Relaxed structures from a DFT study of interstitial F at the Frank partial of vacancy type in Si (Fd-3m)

They can include metastable forms and reference structures, such as a clean host or a free molecule. Learned potentials proposed many of the starting structures, and made any amorphous part.

The defect in the dipole's cell (FSi616, charge +1), relaxed in r2SCAN:
617
Lattice="21.269 -20.057 -2.2998 19.0102 20.057 1.6686 0 0 15.3992" pbc="T T T"
Si 31.868 -7.058 -0.555
Si 34.043 -6.05 -0.584
Si 34.055 -3.655 -0.608
Si 29.582 -3.137 -0.601
Si 36.286 -2.79 -0.616
Si 23.001 -13.384 -0.359
Si 23.03 -11.032 -0.363
Si 29.718 -10.596 -0.445
Si 25.259 -10.16 -0.392
Si 25.291 -7.801 -0.393
Si 20.739 -7.298 -0.355
Si 27.482 -6.798 -0.432
Si 20.729 -4.991 -0.351
Si 27.509 -4.418 -0.419
Si 22.932 -4.219 -0.36
Si 18.596 -1.136 -0.365
Si 18.443 -17.277 -0.336
Si 20.716 -16.523 -0.344
Si 20.745 -14.173 -0.339
Si 16.19 -13.322 -0.301
Si 16.202 -10.96 -0.293
Si 18.484 -10.341 -0.327
Si 18.499 -8.023 -0.335
Si 14.02 -6.883 -0.293
Si 14.036 -4.549 -0.328
Si 16.341 -4.171 -0.343
Si 22.778 -1.939 -0.281
Si 11.763 -9.717 -0.196
Si 11.731 -7.328 -0.164
Si 24.894 -1.105 -0.229
Si 7.362 -6.054 -0.085
Si 24.702 1.15 -0.141
Si 7.395 -3.636 -0.042
Si 9.664 -2.887 -0.047
Si 2.822 -0.38 0.045
Si 7.314 0.439 0.132
Si 9.549 -0.349 0.242
Si 30.72 0.363 1.118
F 27.819 1.134 1.064
Si 32.955 -0.441 1.218
Si 30.745 -3.904 1.318
Si 32.919 -2.878 1.317
Si 13.178 -1.37 1.276
Si 39.706 -0.379 1.308
Si 37.459 0.395 1.287
Si 30.726 -6.331 1.37
Si 15.457 -1.139 1.433
Si 30.628 2.91 1.375
Si 32.895 3.659 1.367
Si 32.925 6.078 1.407
Si 26.373 -13.256 1.539
Si 26.4 -10.88 1.527
Si 28.58 -9.881 1.486
Si 28.617 -7.491 1.481
Si 24.127 -7.145 1.542
Si 26.317 -3.884 1.538
Si 15.425 1.126 1.531
Si 28.558 7.351 1.485
Si 28.525 9.741 1.515
Si 21.865 -17.286 1.579
Si 24.124 -16.488 1.571
Si 17.322 -14.125 1.616
Si 24.145 -14.126 1.563
Si 19.6 -13.423 1.591
Si 19.626 -11.084 1.593
Si 21.88 -10.317 1.567
Si 15.112 -10.097 1.64
Si 21.898 -7.985 1.566
Si 15.108 -7.752 1.627
Si 17.398 -7.243 1.593
Si 17.418 -4.945 1.583
Si 24.12 -4.818 1.559
Si 19.637 -4.227 1.578
Si 12.967 -3.658 1.595
Si 19.612 -1.921 1.566
Si 21.757 -1.149 1.63
Si 17.531 1.95 1.605
Si 23.936 4.207 1.649
Si 26.241 4.57 1.625
Si 26.269 6.908 1.604
Si 21.801 10.362 1.647
Si 24.082 10.984 1.612
Si 24.097 13.345 1.623
Si 12.838 -10.647 1.712
Si 26.075 -1.596 1.714
Si 21.698 1.152 1.687
Si 17.355 4.229 1.678
Si 12.773 4.421 1.739
Si 19.554 5.009 1.666
Si 19.546 7.315 1.673
Si 14.992 7.808 1.714
Si 21.784 8.044 1.651
Si 15.026 10.167 1.716
Si 17.253 11.044 1.686
Si 17.284 13.396 1.684
Si 19.539 14.188 1.663
Si 19.568 16.538 1.671
Si 21.841 17.293 1.662
Si 8.416 -6.998 1.823
Si 10.66 -6.371 1.786
Si 10.663 -3.952 1.836
Si 23.834 1.942 1.812
Si 12.803 6.799 1.755
Si 10.569 10.595 1.769
Si 3.98 -3.55 1.911
Si 6.25 -2.802 1.9
Si 3.998 2.801 1.946
Si 10.693 3.145 1.934
Si 6.233 3.661 1.937
Si 6.243 6.055 1.911
Si 8.421 7.056 1.879
Si 6.197 -0.389 2.031
Si 3.961 0.408 1.982
Si 10.566 0.679 2.223
Si 27.74 -0.093 2.413
Si 29.849 -0.757 3.057
Si 12.604 -0.121 3.143
Si 34.057 -3.658 3.246
Si 36.289 -2.79 3.233
Si 36.322 -0.396 3.199
Si 34.085 0.401 3.159
Si 31.867 -7.056 3.298
Si 34.044 -6.052 3.267
Si 29.637 -3.203 3.268
Si 34.035 2.818 3.276
Si 36.306 3.568 3.265
Si 29.637 3.971 3.337
Si 31.873 7.02 3.35
Si 29.718 -10.596 3.406
Si 27.485 -6.801 3.423
Si 27.52 -4.424 3.444
Si 16.453 -1.903 3.378
Si 29.629 6.394 3.385
Si 18.444 -17.277 3.515
Si 20.717 -16.523 3.506
Si 20.745 -14.173 3.512
Si 23.001 -13.384 3.491
Si 16.191 -13.323 3.549
Si 23.031 -11.032 3.487
Si 18.484 -10.342 3.523
Si 25.26 -10.162 3.459
Si 18.498 -8.024 3.515
Si 25.293 -7.803 3.461
Si 20.738 -7.3 3.495
Si 20.727 -4.994 3.5
Si 14.036 -4.55 3.521
Si 16.341 -4.172 3.507
Si 22.93 -4.221 3.493
Si 18.596 -1.137 3.481
Si 18.535 1.162 3.532
Si 14.218 1.583 3.451
Si 27.334 3.673 3.549
Si 25.176 7.775 3.534
Si 25.175 10.12 3.526
Si 27.448 10.67 3.458
Si 16.202 -10.96 3.557
Si 14.02 -6.884 3.557
Si 22.757 -1.942 3.558
Si 24.866 -1.112 3.644
Si 20.674 1.938 3.595
Si 13.972 3.868 3.639
Si 20.647 4.244 3.586
Si 16.16 4.821 3.613
Si 22.863 4.97 3.581
Si 16.158 7.148 3.63
Si 22.886 7.267 3.572
Si 18.384 7.998 3.603
Si 18.404 10.33 3.605
Si 13.884 10.886 3.647
Si 20.657 11.101 3.577
Si 13.913 13.262 3.638
Si 20.685 13.44 3.582
Si 16.139 14.137 3.613
Si 22.962 14.144 3.556
Si 16.162 16.5 3.607
Si 18.418 17.301 3.599
Si 11.762 -9.717 3.654
Si 11.73 -7.329 3.686
Si 24.83 1.154 3.749
Si 11.667 7.493 3.692
Si 11.706 9.882 3.688
Si 7.361 -6.054 3.764
Si 7.394 -3.635 3.807
Si 9.663 -2.887 3.802
Si 9.561 6.323 3.803
Si 2.822 -0.379 3.894
Si 0.575 0.394 3.872
Si 7.367 2.875 3.865
Si 9.548 3.892 3.852
Si 7.313 0.439 3.981
Si 27.097 1.405 4.024
Si 9.548 -0.349 4.091
Si 30.793 0.355 4.992
Si 13.178 -1.37 5.124
Si 33.011 -0.436 5.08
Si 37.46 0.395 5.137
Si 30.735 -6.341 5.236
Si 30.764 -3.92 5.203
Si 32.933 -2.875 5.174
Si 39.707 -0.379 5.157
Si 30.633 2.903 5.224
Si 32.899 3.655 5.219
Si 28.581 -9.883 5.338
Si 28.621 -7.494 5.336
Si 15.456 -1.139 5.282
Si 32.927 6.074 5.258
Si 28.556 7.35 5.333
Si 21.866 -17.287 5.429
Si 24.124 -16.489 5.421
Si 24.145 -14.126 5.413
Si 19.601 -13.422 5.441
Si 26.373 -13.257 5.39
Si 19.626 -11.084 5.442
Si 26.401 -10.881 5.379
Si 21.88 -10.317 5.417
Si 21.898 -7.985 5.416
Si 17.397 -7.244 5.443
Si 24.125 -7.142 5.392
Si 17.416 -4.947 5.432
Si 24.123 -4.815 5.408
Si 19.634 -4.229 5.427
Si 26.313 -3.868 5.388
Si 12.966 -3.658 5.444
Si 19.607 -1.923 5.415
Si 15.425 1.127 5.38
Si 26.267 6.903 5.449
Si 28.525 9.739 5.365
Si 17.324 -14.124 5.466
Si 15.111 -10.097 5.489
Si 15.108 -7.753 5.476
Si 21.75 -1.149 5.478
Si 21.681 1.15 5.53
Si 17.532 1.95 5.453
Si 17.355 4.229 5.526
Si 23.943 4.191 5.501
Si 26.249 4.566 5.474
Si 19.554 5.009 5.514
Si 19.546 7.315 5.522
Si 21.784 8.044 5.5
Si 21.801 10.362 5.496
Si 17.252 11.044 5.535
Si 24.082 10.982 5.458
Si 24.097 13.344 5.471
Si 17.284 13.396 5.534
Si 19.538 14.189 5.512
Si 19.568 16.539 5.52
Si 21.84 17.295 5.51
Si 12.838 -10.648 5.561
Si 10.66 -6.371 5.636
Si 26.069 -1.582 5.577
Si 23.816 1.924 5.639
Si 12.772 4.422 5.588
Si 12.802 6.799 5.604
Si 14.991 7.808 5.563
Si 15.025 10.167 5.566
Si 10.569 10.597 5.62
Si 8.416 -6.998 5.672
Si 10.663 -3.952 5.685
Si 6.25 -2.802 5.749
Si 8.421 7.056 5.729
Si 3.979 -3.548 5.759
Si 3.96 0.408 5.832
Si 3.998 2.801 5.796
Si 10.692 3.145 5.783
Si 6.233 3.661 5.787
Si 6.243 6.055 5.761
Si 6.197 -0.389 5.88
Si 27.687 0.107 5.943
Si 10.565 0.678 6.072
Si 29.738 -0.681 6.827
Si 12.603 -0.123 6.992
Si 34.111 0.404 7.021
Si 34.047 -6.053 7.119
Si 34.063 -3.658 7.101
Si 29.6 -3.151 7.101
Si 36.294 -2.79 7.087
Si 36.339 -0.396 7.059
Si 34.041 2.819 7.129
Si 36.309 3.57 7.116
Si 31.874 -7.064 7.158
Si 16.451 -1.903 7.227
Si 29.626 3.969 7.183
Si 29.628 6.391 7.232
Si 31.871 7.02 7.198
Si 23.001 -13.383 7.341
Si 23.031 -11.032 7.337
Si 29.719 -10.598 7.257
Si 25.26 -10.16 7.308
Si 25.292 -7.801 7.309
Si 20.736 -7.301 7.345
Si 27.483 -6.798 7.271
Si 20.726 -4.994 7.349
Si 27.515 -4.42 7.288
Si 22.926 -4.218 7.34
Si 18.592 -1.137 7.33
Si 14.214 1.582 7.298
Si 27.448 10.671 7.307
Si 18.446 -17.277 7.366
Si 20.718 -16.523 7.357
Si 20.746 -14.173 7.362
Si 16.189 -13.323 7.399
Si 16.201 -10.961 7.406
Si 18.483 -10.343 7.372
Si 18.497 -8.025 7.365
Si 14.02 -6.883 7.406
Si 14.035 -4.55 7.371
Si 16.34 -4.172 7.356
Si 22.744 -1.94 7.411
Si 18.531 1.163 7.382
Si 20.67 1.939 7.444
Si 27.321 3.675 7.403
Si 20.647 4.244 7.434
Si 22.863 4.967 7.426
Si 22.886 7.265 7.42
Si 25.175 7.776 7.378
Si 25.174 10.121 7.373
Si 20.656 11.103 7.426
Si 20.684 13.441 7.431
Si 22.96 14.147 7.403
Si 18.419 17.301 7.449
Si 11.762 -9.716 7.503
Si 11.73 -7.328 7.535
Si 24.847 -1.111 7.485
Si 13.971 3.868 7.488
Si 16.159 4.822 7.461
Si 16.157 7.149 7.479
Si 11.668 7.493 7.542
Si 18.382 7.998 7.451
Si 11.706 9.882 7.539
Si 18.403 10.331 7.454
Si 13.885 10.885 7.497
Si 13.914 13.261 7.489
Si 16.14 14.136 7.463
Si 16.163 16.5 7.458
Si 7.362 -6.052 7.613
Si 24.82 1.155 7.58
Si 7.395 -3.635 7.657
Si 9.664 -2.886 7.652
Si 2.822 -0.38 7.745
Si 0.575 0.393 7.723
Si 7.367 2.875 7.715
Si 9.549 3.892 7.702
Si 9.562 6.323 7.652
Si 7.313 0.439 7.832
Si 27.096 1.392 7.763
Si 9.548 -0.349 7.941
Si 30.746 0.363 8.8
Si 32.978 -0.43 8.908
Si 30.743 -3.892 9.032
Si 32.921 -2.868 9.017
Si 13.181 -1.37 8.976
Si 39.712 -0.379 9.013
Si 37.468 0.396 8.994
Si 30.727 -6.323 9.077
Si 15.46 -1.138 9.134
Si 30.626 2.905 9.068
Si 32.894 3.655 9.067
Si 32.925 6.074 9.107
Si 26.373 -13.256 9.239
Si 26.401 -10.88 9.228
Si 28.581 -9.881 9.188
Si 28.62 -7.491 9.183
Si 24.125 -7.139 9.24
Si 26.31 -3.861 9.232
Si 15.419 1.127 9.228
Si 28.555 7.353 9.18
Si 28.525 9.741 9.214
Si 21.866 -17.286 9.28
Si 24.124 -16.488 9.272
Si 17.323 -14.125 9.315
Si 24.145 -14.125 9.263
Si 19.6 -13.423 9.291
Si 19.625 -11.084 9.292
Si 21.88 -10.316 9.266
Si 15.112 -10.097 9.339
Si 21.898 -7.984 9.265
Si 15.107 -7.752 9.326
Si 17.397 -7.244 9.292
Si 17.416 -4.947 9.282
Si 24.121 -4.812 9.255
Si 19.633 -4.228 9.276
Si 12.967 -3.657 9.294
Si 19.598 -1.923 9.266
Si 21.737 -1.149 9.328
Si 17.523 1.951 9.299
Si 26.242 4.58 9.315
Si 26.264 6.914 9.295
Si 21.781 8.046 9.346
Si 21.8 10.364 9.344
Si 24.079 10.993 9.301
Si 24.095 13.351 9.317
Si 12.838 -10.646 9.41
Si 26.067 -1.574 9.405
Si 21.68 1.151 9.376
Si 17.353 4.23 9.375
Si 23.939 4.193 9.35
Si 12.773 4.422 9.438
Si 19.551 5.011 9.361
Si 19.543 7.317 9.37
Si 14.992 7.808 9.414
Si 15.025 10.167 9.417
Si 17.253 11.044 9.385
Si 17.284 13.396 9.384
Si 19.539 14.189 9.362
Si 19.568 16.539 9.371
Si 21.841 17.293 9.361
Si 8.417 -6.996 9.522
Si 10.661 -6.369 9.485
Si 10.663 -3.95 9.535
Si 23.817 1.925 9.476
Si 12.802 6.799 9.455
Si 10.572 10.591 9.475
Si 3.98 -3.55 9.611
Si 6.25 -2.802 9.599
Si 3.998 2.801 9.646
Si 10.693 3.145 9.633
Si 6.233 3.66 9.637
Si 6.243 6.054 9.612
Si 8.421 7.054 9.58
Si 6.197 -0.389 9.731
Si 27.688 0.124 9.705
Si 3.959 0.408 9.683
Si 10.567 0.679 9.923
Si 29.717 -0.67 10.658
Si 12.604 -0.122 10.844
Si 34.053 -3.653 10.946
Si 29.592 -3.14 10.945
Si 36.287 -2.789 10.935
Si 36.321 -0.395 10.904
Si 34.084 0.403 10.859
Si 31.866 -7.052 11.001
Si 34.042 -6.048 10.967
Si 34.035 2.818 10.976
Si 36.305 3.568 10.965
Si 29.626 3.978 11.027
Si 31.872 7.022 11.047
Si 29.718 -10.596 11.106
Si 27.483 -6.795 11.118
Si 27.513 -4.417 11.129
Si 16.455 -1.902 11.082
Si 29.627 6.398 11.081
Si 18.442 -17.277 11.215
Si 20.716 -16.523 11.207
Si 20.745 -14.173 11.211
Si 23.001 -13.384 11.191
Si 16.189 -13.323 11.248
Si 23.03 -11.032 11.186
Si 18.483 -10.343 11.222
Si 25.259 -10.16 11.157
Si 18.497 -8.024 11.214
Si 25.292 -7.8 11.157
Si 20.736 -7.3 11.194
Si 20.725 -4.994 11.198
Si 14.036 -4.549 11.221
Si 16.341 -4.171 11.206
Si 22.925 -4.218 11.188
Si 18.597 -1.137 11.188
Si 18.519 1.162 11.227
Si 14.219 1.582 11.153
Si 27.318 3.695 11.235
Si 25.164 7.807 11.208
Si 25.169 10.142 11.215
Si 27.448 10.673 11.156
Si 16.201 -10.961 11.256
Si 14.021 -6.882 11.256
Si 22.74 -1.94 11.255
Si 24.843 -1.112 11.315
Si 20.653 1.941 11.279
Si 13.972 3.868 11.338
Si 20.64 4.247 11.282
Si 16.159 4.821 11.312
Si 22.855 4.973 11.269
Si 16.158 7.148 11.33
Si 22.881 7.271 11.266
Si 18.384 7.997 11.303
Si 18.404 10.33 11.305
Si 13.886 10.885 11.349
Si 20.657 11.102 11.276
Si 13.916 13.261 11.341
Si 20.685 13.441 11.281
Si 16.141 14.136 11.315
Si 22.962 14.143 11.255
Si 16.165 16.499 11.311
Si 18.42 17.301 11.301
Si 11.765 -9.712 11.352
Si 11.732 -7.325 11.385
Si 24.815 1.153 11.416
Si 11.668 7.491 11.394
Si 11.708 9.88 11.393
Si 7.362 -6.053 11.464
Si 7.395 -3.635 11.507
Si 9.664 -2.887 11.502
Si 27.093 1.404 11.529
Si 9.562 6.322 11.503
Si 2.823 -0.381 11.598
Si 0.576 0.394 11.577
Si 7.368 2.875 11.565
Si 9.549 3.892 11.552
Si 7.313 0.439 11.681
Si 9.548 -0.349 11.791
Si 30.727 0.364 12.647
Si 13.178 -1.37 12.826
Si 32.963 -0.43 12.757
Si 37.452 0.395 12.842
Si 30.723 -6.318 12.927
Si 30.734 -3.883 12.879
Si 32.915 -2.867 12.867
Si 39.702 -0.379 12.862
Si 30.621 2.908 12.911
Si 32.892 3.656 12.916
Si 28.58 -9.879 13.036
Si 28.618 -7.489 13.031
Si 15.457 -1.138 12.984
Si 32.924 6.075 12.955
Si 28.557 7.358 13.03
Si 21.866 -17.287 13.128
Si 24.124 -16.488 13.121
Si 24.145 -14.125 13.112
Si 19.599 -13.423 13.141
Si 26.373 -13.255 13.088
Si 19.625 -11.084 13.142
Si 26.4 -10.879 13.077
Si 21.88 -10.316 13.116
Si 21.898 -7.984 13.114
Si 17.398 -7.243 13.143
Si 24.125 -7.14 13.089
Si 17.417 -4.945 13.132
Si 24.12 -4.813 13.102
Si 19.636 -4.228 13.127
Si 26.311 -3.867 13.077
Si 12.967 -3.657 13.144
Si 19.615 -1.922 13.123
Si 15.427 1.127 13.083
Si 26.218 4.657 13.106
Si 26.253 6.97 13.122
Si 28.528 9.745 13.065
Si 17.321 -14.125 13.165
Si 15.112 -10.096 13.189
Si 15.108 -7.751 13.176
Si 26.064 -1.577 13.231
Si 21.76 -1.149 13.187
Si 21.652 1.151 13.21
Si 17.534 1.95 13.157
Si 17.353 4.228 13.227
Si 23.93 4.206 13.195
Si 19.551 5.009 13.214
Si 19.546 7.315 13.223
Si 21.783 8.046 13.198
Si 21.8 10.364 13.195
Si 17.254 11.043 13.236
Si 24.082 10.984 13.159
Si 24.097 13.345 13.172
Si 17.285 13.395 13.235
Si 19.54 14.188 13.213
Si 19.569 16.538 13.222
Si 21.841 17.293 13.212
Si 12.838 -10.644 13.26
Si 10.66 -6.37 13.336
Si 23.78 1.937 13.29
Si 12.774 4.42 13.289
Si 12.804 6.797 13.305
Si 14.992 7.807 13.264
Si 15.027 10.166 13.267
Si 10.568 10.599 13.322
Si 8.416 -6.997 13.372
Si 10.663 -3.951 13.386
Si 6.251 -2.802 13.449
Si 8.421 7.056 13.429
Si 3.981 -3.551 13.461
Si 27.694 0.112 13.457
Si 3.962 0.408 13.533
Si 3.998 2.801 13.496
Si 10.693 3.145 13.483
Si 6.233 3.661 13.486
Si 6.244 6.055 13.461
Si 6.199 -0.389 13.581
Si 10.566 0.679 13.773
Si 29.696 -0.654 14.524
Si 12.603 -0.122 14.693
Si 34.068 0.403 14.713
Si 36.31 -0.395 14.756
Si 34.032 2.819 14.826
Si 36.304 3.568 14.814
Si 16.453 -1.902 14.929
Si 29.633 3.972 14.878
Si 29.631 6.397 14.934
Si 31.874 7.024 14.896
Si 14.217 1.582 15.001
Si 26.889 1.606 14.987
Si 27.299 3.841 15.019
Si 27.448 10.671 15.008
Si 18.541 1.164 15.087
Si 20.683 1.938 15.148
Si 20.644 4.244 15.135
Si 22.857 4.973 15.123
Si 22.885 7.271 15.12
Si 25.174 7.78 15.083
Si 25.174 10.124 15.078
Si 20.658 11.102 15.127
Si 20.686 13.44 15.132
Si 22.962 14.143 15.106
Si 18.418 17.301 15.149
Si 13.972 3.868 15.189
Si 16.16 4.821 15.163
Si 16.159 7.148 15.18
Si 11.668 7.492 15.241
Si 18.384 7.997 15.153
Si 11.707 9.881 15.238
Si 18.405 10.329 15.155
Si 13.885 10.886 15.197
Si 13.914 13.262 15.187
Si 16.14 14.137 15.163
Si 16.162 16.5 15.158
Si 0.575 0.394 15.422
Si 7.368 2.875 15.414
Si 9.549 3.892 15.402
Si 9.562 6.323 15.352
